Calculated properties

Compound	Space group	Case	Functional	Result	experiment
Sc2Cu2S5	P42/m, no. 84	-	DFT (r2SCAN)	lowest optical phonon at the zone centre (negative if imaginary) -79.54 cm⁻¹	-
PbTiGe2O7	C2	-	SevenNet-0 (machine-learned potential)	lowest optical phonon at the zone centre (negative if imaginary) 46.50 cm⁻¹	-
CaSO4	I41/a, no. 88	-	DFT-PBEsol	lowest optical phonon at the zone centre (negative if imaginary) 143.6 cm⁻¹; mean electronic relative permittivity 3.008; long-wavelength refractive index (mean over directions) 1.734; birefringence (extraordinary less ordinary index) -0.016	CaSO4 (Cmcm): refractive index 1.57 (anhydrous); CaSO4 (anhydrite, Cmcm): electronic permittivity 2.5 (polycrystal, optical frequencies), size of the birefringence 0.044 (at 589 nm, gamma minus alpha)
RbYIn2Br6	R3	-	SevenNet-l3i5 (machine-learned potential)	lowest optical phonon at the zone centre (negative if imaginary) 28.12 cm⁻¹	-
CeY2In3	P4/mmm, no. 123	-	DFT-PBEsol	lowest optical phonon at the zone centre (negative if imaginary) 61.74 cm⁻¹	-
Ba2Cu2PSbF2	P4mm	-	SevenNet-l3i5 (machine-learned potential)	lowest optical phonon at the zone centre (negative if imaginary) 31.67 cm⁻¹	-
Ge3SeTe2	P3m1, no. 156	-	rev-vdW-DF2	lowest optical phonon at the zone centre (negative if imaginary) 60.38 cm⁻¹	-
Ti2Al3	I4/mmm, no. 139	-	DFT-PBEsol	lowest optical phonon at the zone centre (negative if imaginary) 120.9 cm⁻¹	-
VPdAu6	C2/m	-	SevenNet-l3i5 (machine-learned potential)	lowest optical phonon at the zone centre (negative if imaginary) 47.07 cm⁻¹	-
Sr2TeI2	R-3m, no. 166	-	DFT (LDA)	lowest optical phonon at the zone centre (negative if imaginary) 49.81 cm⁻¹	-
Ta5W3	Im-3m	-	DFT-PBEsol	lowest optical phonon at the zone centre (negative if imaginary) 124.7 cm⁻¹	-
ordered PbSe0.5Te0.5	P4/mmm, no. 123	-	DFT-PBEsol	lowest optical phonon at the zone centre (negative if imaginary) -31.05 cm⁻¹	-
C4H5BrN2O	P-1, no. 2	3 GPa	r²SCAN+D3(BJ)	lowest optical phonon at the zone centre (negative if imaginary) -61.31 cm⁻¹	-
ordered Hf1.5Ti0.5Ir3	Amm2, no. 38	-	PET-OMat-S (machine-learned potential)	lowest optical phonon at the zone centre (negative if imaginary) -37.84 cm⁻¹	-
TiWO4	C2/m, no. 12	-	CHGNet 0.3.0 (machine-learned potential)	lowest optical phonon at the zone centre (negative if imaginary) 62.23 cm⁻¹	-
NaTlHg2Sb2	P-3m1	-	DFT-PBEsol	lowest optical phonon at the zone centre (negative if imaginary) 30.55 cm⁻¹	-
InYGa	P-62m	-	PET-MAD-S 1.6 (machine-learned potential)	lowest optical phonon at the zone centre (negative if imaginary) 65.87 cm⁻¹	-
VFe3	Pm-3n	-	PET-OMat-S (machine-learned potential)	lowest optical phonon at the zone centre (negative if imaginary) 145.9 cm⁻¹	-
C6H12Cl2HgN4S3	P-1	-	SevenNet-0+D3(BJ) (machine-learned potential)	lowest optical phonon at the zone centre (negative if imaginary) 24.29 cm⁻¹	-
cubic CsHgCl3	Pm-3m	-	DFT (LDA)	lowest optical phonon at the zone centre (negative if imaginary) 32.62 cm⁻¹	-
C5H5BrClN	Pca21, no. 29	1 GPa	PET-OMat-S+D3(BJ) (machine-learned potential)	lowest optical phonon at the zone centre (negative if imaginary) 19.81 cm⁻¹	-
Fe2PtCu2Ni2	C2/m	-	MACE-MPA-0 (machine-learned potential)	lowest optical phonon at the zone centre (negative if imaginary) 105.3 cm⁻¹	-
MgAg2SiSSe3	Cm	-	PET-OMat-S (machine-learned potential)	lowest optical phonon at the zone centre (negative if imaginary) 37.76 cm⁻¹	-
WMo5N3	P3m1, no. 156	-	DFT-PBEsol	lowest optical phonon at the zone centre (negative if imaginary) 55.01 cm⁻¹	-
MoIr3Al2	P4/mmm, no. 123	-	DFT-PBEsol	lowest optical phonon at the zone centre (negative if imaginary) 94.82 cm⁻¹	-
TaZnAl2	P4/mmm	-	HSE12s	lowest optical phonon at the zone centre (negative if imaginary) 143.6 cm⁻¹	-
PtNb2S4Se2	C2/m	-	rVV10	lowest optical phonon at the zone centre (negative if imaginary) 61.38 cm⁻¹	-
ordered AgAl0.5In0.5STe	C2, no. 5	-	PET-MAD-S 1.6 (machine-learned potential)	lowest optical phonon at the zone centre (negative if imaginary) 10.34 cm⁻¹	-
PtCoAl	P-62m, no. 189	-	EAM (force field)	lowest optical phonon at the zone centre (negative if imaginary) 27.53 cm⁻¹	-
LaPtGa3	I4mm, no. 107	-	PET-OMat-S (machine-learned potential)	lowest optical phonon at the zone centre (negative if imaginary) 58.87 cm⁻¹	-
SrNiGa6	P4/mmm, no. 123	-	MACE-MPA-0 (machine-learned potential)	lowest optical phonon at the zone centre (negative if imaginary) 52.23 cm⁻¹	-
ordered In0.5Ga1.5AsBi	Pmm2, no. 25	-	PET-OMat-S (machine-learned potential)	lowest optical phonon at the zone centre (negative if imaginary) 37.59 cm⁻¹	-